Simulation summary

Formula & Space group & Functional & Result \\
\hline
Cs$_{3}$La(N$_{3}$)$_{6}$ & P$\bar{1}$, No. 2 & DFT (r2SCAN) & average partial charge on cesium by Bader partitioning 0.90 e; average partial charge on lanthanum by Bader partitioning 2.23 e; average partial charge on nitrogen by Bader partitioning -0.27 e \\
Ta$_{4}$AuGaC$_{2}$ & P$\bar{6}$m2, No. 187 & DFT (r2SCAN) & average partial charge on tantalum by Bader partitioning 1.47 e; average partial charge on gold by Bader partitioning -1.12 e; average partial charge on gallium by Bader partitioning -0.69 e; average partial charge on carbon by Bader partitioning -2.04 e \\
BaLaAlSe4 & P21/m & r2SCAN+rVV10 & average partial charge on barium by Bader partitioning 1.50 e; average partial charge on lanthanum by Bader partitioning 1.88 e; average partial charge on aluminum by Bader partitioning 2.24 e; average partial charge on selenium by Bader partitioning -1.40 e \\
C$_{10}$H$_{8}$Br$_{4}$N$_{2}$Pt & Pc, No. 7 & r2SCAN+rVV10 & average partial charge on nitrogen by Bader partitioning -1.25 e; average partial charge on hydrogen by Bader partitioning 0.13 e; average partial charge on platinum by Bader partitioning 0.91 e; average partial charge on carbon by Bader partitioning 0.20 e; average partial charge on bromine by Bader partitioning -0.36 e \\
Rb$_{2}$CuHgBr$_{5}$ & Cmc2$_{1}$, No. 36 & r2SCAN+rVV10 & average partial charge on rubidium by Bader partitioning 0.84 e; average partial charge on copper by Bader partitioning 0.53 e; average partial charge on mercury by Bader partitioning 0.75 e; average partial charge on bromine by Bader partitioning -0.59 e \\
C$_{22}$H$_{32}$N$_{2}$NiO$_{10}$ & P1, No. 1 & r2SCAN+rVV10 & average partial charge on nitrogen by Bader partitioning -1.08 e; average partial charge on hydrogen by Bader partitioning 0.20 e; average partial charge on nickel by Bader partitioning 1.27 e; average partial charge on carbon by Bader partitioning 0.31 e; average partial charge on oxygen by Bader partitioning -1.24 e \\
C$_{12}$H$_{8}$Cl$_{2}$CuN$_{4}$ & P2$_{1}$/c, No. 14 & r2SCAN+rVV10 & average partial charge on copper by Bader partitioning 1.06 e; average partial charge on carbon by Bader partitioning 0.36 e; average partial charge on nitrogen by Bader partitioning -1.28 e; average partial charge on hydrogen by Bader partitioning 0.14 e; average partial charge on chlorine by Bader partitioning -0.64 e \\
BaAg2SbSe4 & I222 & r2SCAN+rVV10 & average partial charge on silver by Bader partitioning 0.28 e; average partial charge on barium by Bader partitioning 1.49 e; average partial charge on antimony by Bader partitioning 1.03 e; average partial charge on selenium by Bader partitioning -0.77 e \\
TaNi2Pt8 & C2/m & DFT (r2SCAN) & average partial charge on tantalum by Bader partitioning 1.89 e; average partial charge on nickel by Bader partitioning 0.47 e; average partial charge on platinum by Bader partitioning -0.35 e \\
LiCaAlSi2 & I-4m2 & DFT (r2SCAN) & average partial charge on lithium by Bader partitioning 0.84 e; average partial charge on calcium by Bader partitioning 1.39 e; average partial charge on aluminum by Bader partitioning 1.56 e; average partial charge on silicon by Bader partitioning -1.90 e \\
Ti$_{3}$VC$_{4}$ & I4/mmm, No. 139 & DFT (r2SCAN) & average partial charge on titanium by Bader partitioning 1.78 e; average partial charge on vanadium by Bader partitioning 1.64 e; average partial charge on carbon by Bader partitioning -1.75 e \\
CsCl-type ScCo & - & DFT (r2SCAN) & average partial charge on scandium by Bader partitioning 1.42 e; average partial charge on cobalt by Bader partitioning -1.42 e \\
Sr$_{2}$Au$_{4}$Ga$_{3}$Sb & P$\bar{4}$m2, No. 115 & DFT (r2SCAN) & average partial charge on strontium by Bader partitioning 1.46 e; average partial charge on gold by Bader partitioning -0.99 e; average partial charge on gallium by Bader partitioning 0.34 e; average partial charge on antimony by Bader partitioning 0.00 e \\
CaZn(TeO$_{3}$)$_{2}$ & C2/c, No. 15 & r2SCAN+rVV10 & average partial charge on calcium by Bader partitioning 1.66 e; average partial charge on zinc by Bader partitioning 1.34 e; average partial charge on tellurium by Bader partitioning 2.31 e; average partial charge on oxygen by Bader partitioning -1.27 e \\
SrAg2ZnIn & Imm2 & DFT (r2SCAN) & average partial charge on strontium by Bader partitioning 1.42 e; average partial charge on silver by Bader partitioning -0.55 e; average partial charge on zinc by Bader partitioning -0.24 e; average partial charge on indium by Bader partitioning -0.08 e \\
Sr$_{2}$Ru$_{2}$Ga$_{3}$ & C2/m, No. 12 & DFT (r2SCAN) & average partial charge on strontium by Bader partitioning 1.29 e; average partial charge on ruthenium by Bader partitioning -1.06 e; average partial charge on gallium by Bader partitioning -0.16 e \\